Simulation summary

Crystal, Space group, Functional, ⟨ε2^inter⟩ (800–2500 nm)
MgZr2Ga, P4/mmm, r²SCAN, 31
monoclinic Ag4CuPd, "C2/m, monoclinic", r²SCAN, 4.8
orthorhombic Al4IrSr, "Pmma, orthorhombic", r²SCAN, 12
orthorhombic Co2MoTa3, "Fmm2, orthorhombic", r²SCAN, 53
NbCo2Rh, P4/mmm, r²SCAN, 24
SrPt, Cmcm, r²SCAN, 20
SrCa2Mg, P4mm, r²SCAN, 22
cubic SnAuLi2, "F-43m, cubic", r²SCAN, 10
orthorhombic RhCuO3, "Cmmm, orthorhombic", r2SCAN+U, 12
Ti2V3C4, C2/m, r²SCAN, 37
tetragonal Zn3TaTi2, "P4/mmm, tetragonal", r²SCAN, 25
orthorhombic MnNbTaB4, "Imm2, orthorhombic", r²SCAN, 40